DFT results

DFT (PBEsol) predicts that triclinic SnGeBi2Te5 (P1) has a volume of 32.3 Å³/atom.